Simulation summary

PBE0-D3(BJ)//ωB97X-D3(BJ) gives the gas-phase dissociative electron attachment e⁻ + Y(OH)(OEt)2 → Y(OH)(OEt)⁻ + OEt (remark: not checked against measurements; a structure keeps a stray imaginary mode) a thermochemical threshold at 0 K of 3.80 eV.